Crystal; Case; Method; Remark; Result
HCHO* -> CH₂* + O* on IrSi(011) with Si termination, in the b < a < c setting; -; optB88-vdW//rev-vdW-DF2; the same calculation in rev-vdW-DF2 missed its lab check; "activation barrier from the adsorbed reactant 1.14 eV; energy of the transition state relative to the gas-phase reactant -0.65 eV"
formation of 2 NH₂* from N₂H₄* on Rh(111) at a precoverage of 4.0 NH nm⁻²; slab area 1.01 × 10⁻¹⁴ cm² per cell; optB88-vdW//rev-vdW-DF2; the same calculation in rev-vdW-DF2 missed its lab check on clean surfaces' barriers; "activation barrier from the adsorbed reactant 0.43 eV; reverse activation barrier from the separately adsorbed products 1.57 eV; energy of the transition state less that on the clean surface, both relative to the gas 0.40 eV"
the reaction RuO(hfac)* → Ru(hfac)* + O* on Ru(0001); hfac: hexafluoroacetylacetonate; RPBE//rev-vdW-DF2; -; activation barrier from the adsorbed reactant 0.50 eV
the reaction CH3N* → CH2N* + H* on Ir(111); -; r²SCAN+rVV10//rev-vdW-DF2; the same calculation in rev-vdW-DF2 missed its lab check; activation barrier from the adsorbed reactant 0.92 eV
reaction Ta(N(CH3)2)4(NH3)* → Ta(N(CH3)2)4* + NH3* on N-terminated ε-TaN(10-11); -; RPBE//rev-vdW-DF2; -; activation barrier from the adsorbed reactant 0.40 eV
reaction Mo(cyclo[C(CHCH3)CHCHCHCHCH])(PhEt)* → Mo(PhEt)* + cyclo[C(CHCH3)CHCHCHCHCH]* on Mo(110); PhEt: ethylbenzene; RPBE//rev-vdW-DF2; the barrier may be far too high, as the path may not begin at the reactant's lowest pose; activation barrier from the adsorbed reactant 0.08 eV
the reaction Mo((CH3)3CN)* → Mo(CH3C(CH2)(CH3)N)* + H* on Si-terminated tetragonal MoSi2(112); -; RPBE//rev-vdW-DF2; the barrier may be too low, as DFT didn't follow the whole path; activation barrier from the adsorbed reactant 1.16 eV
breakup of surface-bound Si₃H₈ into surface-bound SiH₃SiH₂SiH₂ and H fragments on (021)-oriented, Si-terminated C49 TiSi₂ (crystal axes chosen so that a < c < b); -; rev-vdW-DF2; "this method missed its lab check; an adsorbate has partly split; the barrier may be too low, as DFT didn't follow the whole path"; activation barrier from the adsorbed reactant 0.21 eV
the reaction C2H2* → CHC* + H* on Si-terminated Mo3Si(110); -; optB88-vdW//rev-vdW-DF2; the same calculation in rev-vdW-DF2 missed its lab check; "activation barrier from the adsorbed reactant 0.86 eV; energy of the transition state relative to the gas-phase reactant -1.34 eV"
reaction C2H2* → 2 CH* on Mo/N-terminated β-Mo2N(001); -; rev-vdW-DF2; this method missed its lab check; "activation barrier from the adsorbed reactant 1.59 eV; energy of the transition state relative to the gas-phase reactant -1.17 eV"
acetylacetonate dissociation into CH₃C(O)CHC(CH₂)O and H on the Al/Sc-terminated (111) surface of Al₃Sc; acac: acetylacetonate; rev-vdW-DF2; this method missed its lab check; activation barrier from the adsorbed reactant 0.77 eV
reaction NbCp(CO)2* → Nb(CO)2* + (Cp)* on Si-terminated NbSi2(10-12); -; RPBE//rev-vdW-DF2; "a much lower path may exist; DFT didn't follow the whole path"; activation barrier from the adsorbed reactant 1.96 eV